We ran RPBE//rev-vdW-DF2 on the reaction cyclo[CH(O)CH2CH2CHCHCH]* + O* → cyclo[CCH(O)CH2CH2CHCH]* + OH* on Ru(10-11) and found that its activation energy Ea (reference: reactants adsorbed separately) is 1.32 eV.
When the reaction CH2CN* + O* → CHCN* + OH* on Cu(111) is calculated with RPBE//rev-vdW-DF2, the activation energy Ea (reference: reactants adsorbed separately) is 0.96 eV.
When the surface step CH3C(CH)CH2* + O* → CH3C(CH)CH* + OH* on the (110) face of molybdenum is calculated with rev-vdW-DF2 (remark: this method missed its lab check), the activation energy Ea (reference: reactants adsorbed separately) is 1.28 eV.
When the reaction Co(Cp)* + H* → Co* + CpH* on Al/Co-terminated CoAl(110) is calculated with RPBE//rev-vdW-DF2 (remark: may include the slab's own magnetism; the saddle is only one stage's, and another may be higher; the barrier may be too low, as DFT didn't follow the whole path; DFT didn't follow the whole path), the activation energy Ea (reference: reactants adsorbed separately) is 2.18 eV.
We ran optB88-vdW//rev-vdW-DF2 on H transfer from adsorbed H2O to adsorbed acac, giving Hacac* + OH*, on Ir(211) (Hacac: acetylacetone (enol), acac: acetylacetonate) (remark: the same calculation in rev-vdW-DF2 missed its lab check) and found that its activation energy Ea (reference: reactants adsorbed separately) is 0.22 eV.
When the reaction MoO2Cl2* + Si* → MoO2Cl* + SiCl* on Si-terminated tetragonal MoSi2(112) precovered with 16.9 Si per nm² (1.24 nm² cell) is calculated with RPBE//rev-vdW-DF2 (remark: the surface itself rearranges; the layer rearranges into a lower form than its reference; the layer has a lower arrangement that the search missed; the barrier may be too low, as DFT didn't follow the whole path; DFT didn't follow the whole path), the activation energy Ea (reference: reactants adsorbed separately) is 0.77 eV.
When the reaction IrH(PF3)4* + H* → Ir(PF3)4* + H2* on Al/Ir-terminated IrAl(110) is calculated with r²SCAN+rVV10//rev-vdW-DF2 (remark: the same calculation in rev-vdW-DF2 missed its lab check; only an estimate, as no saddle converged), the activation energy Ea (reference: reactants adsorbed separately) is 2.20 eV.
When the reaction Rh(cod)(Cp)* + O* → Rh(cyclo[CH2CH2CHCHCH2CHCHCH])(Cp)* + OH* on Rh(111) precovered with 7.6 O per nm² (1.57 nm² cell, cod: 1,5-cyclooctadiene) is calculated with RPBE//rev-vdW-DF2 (remark: the layer rearranges into a higher form than its reference, and a lower one may exist; the search may have missed a lower arrangement of the layer), the activation energy Ea (reference: reactants adsorbed separately) is 0.57 eV.
We ran RPBE//rev-vdW-DF2 on the reaction IrCl(CO)3* + H* → Ir(CO)3* + HCl* on Si-terminated IrSi(011) (axes b < a < c) (remark: the barrier may be too low, as DFT didn't follow the whole path; a much lower path may exist) and found that its activation energy Ea (reference: reactants adsorbed separately) is 1.26 eV.
When the surface step CH3CH* + O* → CH3C* + OH* on the (110) face of tungsten is calculated with RPBE//rev-vdW-DF2, the activation energy Ea (reference: reactants adsorbed separately) is 1.20 eV.
When the elementary step Al(CH3)3* + RhCl(PF3)2* → Al(CH3)3Cl* + Rh(PF3)2* on Al/Rh-terminated RhAl(110) is calculated with r²SCAN+rVV10//rev-vdW-DF2 (remark: the same calculation in rev-vdW-DF2 missed its lab check; only an estimate, as no saddle converged), the activation energy Ea (reference: reactants adsorbed separately) is 0.03 eV.
We ran rev-vdW-DF2 on the reaction Pt(CH3)2* + H* → Pt(CH3)* + CH4* on Si-terminated PtSi(011) (axes b < a < c) (remark: this method missed its lab check; a pose with a barely broken bond is lower; a much lower path may exist) and found that its activation energy Ea (reference: reactants adsorbed separately) is 1.26 eV.
When the reaction NH2* + NH* → NH3* + N* on N/Ti-terminated TiN(100) is calculated with optB88-vdW//rev-vdW-DF2 (remark: the same calculation in rev-vdW-DF2 missed its lab check), the activation energy Ea (reference: reactants adsorbed separately) is 1.07 eV.
We ran rev-vdW-DF2 on the reaction Al(C2H5)3* + TaF5* → Al(C2H5)3F* + TaF4* on Al-terminated Al3Ta(110) (remark: this method missed its lab check; only an estimate, as no saddle converged; further bonds break past the saddle) and found that its activation energy Ea (reference: reactants adsorbed separately) is 0.14 eV.